Calculated properties

* Mo2V2S7Te [P3m1], neutral Te-on-S antisite (site 6 of 7), 36-atom cell, from the pure elements: r2SCAN+D3(BJ) formation energy 1.07 eV
* Mg₁₄InBi [P-6m2, #187], lithium-on-magnesium substitution (next to 1 Bi, 1 In and 10 Mg), 1 in 42: SevenNet-l3i5 (machine-learned potential) substitution energy -0.26 eV
* shandite-type Pd₃Pb₂Se₂, tin-on-lead substitution (6-fold site), 1 in 8: rev-vdW-DF2 (remark: doubtful: it includes the strain energy of another functional's geometry) substitution energy 0.01 eV
* Pb₃SeTe₂(0 1 0) surface [Pmmn, #59], 9.5 Å film: SG4 (remark: doubtful: it includes the strain energy of another functional's geometry) surface energy 0.23 J/m²
* RaFAt(1 0 0) surface [P4/nmm, #129], 9.6 Å film: r²SCAN ionization potential 4.96 eV
* SrIr2In2 [I4/mmm]: SevenNet-l3i5 (machine-learned potential) elastic constant C44 16.02 GPa, Poisson's ratio (Hill average) 0.414, longitudinal speed of sound in a polycrystal 3.291 km/s, transverse speed of sound in a polycrystal 1.260 km/s, elastic Debye temperature 148.9 K
* CaMg₂Cu₄(1 0 0) surface [I4/mmm, #139], 9.9 Å film: DFT-LDA (remark: doubtful: it includes the strain energy of another functional's geometry) surface energy 1.33 J/m²
* Fe₅Rh [C2/m, #12]: HSE density of states within about 0.2 eV of the Fermi level 0.367 states/eV per atom, spin polarisation near the Fermi level -53.19 %, largest spin moment on one atom 3.160 μB
* Li₂SOH₂ [Pmn2₁, #31]: GGA-PBEsol volume 10.7 Å³ per atom
* Mg₃Y₃Pt₂Al(10-10) surface [P-62m, #189], 12.9 Å film: r²SCAN work function 3.21 eV
* InAl₃B₂P₆ [P1, #1], neutral vacant phosphorus site (site 1 of 6), 24-atom cell, from the pure elements: optB88-vdW (remark: doubtful: it includes the strain energy of another functional's geometry) formation energy 3.44 eV
* Ti₁₀PdSb₅ [C2, #5], neutral vacant antimony site (next to 10 Ti), 32-atom cell: GGA-PBEsol density of states within about 0.4 eV of the Fermi level 1.121 states/eV per atom